Crystal & Space group & Method & Result \\
\hline
InAl2TiO6 & R-3 & r2SCAN+U & decomposition energy ΔEd (compound minus competing phases) 50 meV per atom \\
SrTiO2(TeO3) & P-1 & r2SCAN & decomposition energy ΔEd (compound minus competing phases) 43 meV per atom \\
BiCu3SnS4 & Pm & r2SCAN+rVV10 & decomposition energy ΔEd (compound minus competing phases) 37 meV per atom; energy of cohesion 3.77 eV atom⁻¹; electronic DOS g(EF) 0.39 per eV per atom \\
MnFe5B3 & Cmcm & r2SCAN & decomposition energy ΔEd (compound minus competing phases) 23 meV per atom; electronic DOS g(EF) 0.36 per eV per atom \\
Cu8In6RhSnO16 & R-3m & r2SCAN & decomposition energy ΔEd (compound minus competing phases) 66 meV per atom; electronic DOS g(EF) 0.04 per eV per atom \\
Lu2Ta5V3Fe20 & I-4m2 & r2SCAN & decomposition energy ΔEd (compound minus competing phases) 63 meV per atom; electronic DOS g(EF) 0.87 per eV per atom \\
Y3MnO6 & P2/c & r2SCAN+U & decomposition energy ΔEd (compound minus competing phases) 53 meV per atom \\
AgRuTaO5 & P21/c & r2SCAN & decomposition energy ΔEd (compound minus competing phases) 47 meV per atom; electronic DOS g(EF) 0.08 per eV per atom \\
monoclinic GaAlO3 & - & r2SCAN & decomposition energy ΔEd (compound minus competing phases) 2 meV per atom \\
TiCr2In & P4/nmm & r2SCAN & decomposition energy ΔEd (compound minus competing phases) 134 meV per atom; electronic DOS g(EF) 0.49 per eV per atom \\
MnTh2N3 & Immm & r2SCAN & decomposition energy ΔEd (compound minus competing phases) -15 meV per atom \\
ScMgMn2Ge2 & P4mm & r2SCAN & decomposition energy ΔEd (compound minus competing phases) 21 meV per atom; electronic DOS g(EF) 0.30 per eV per atom \\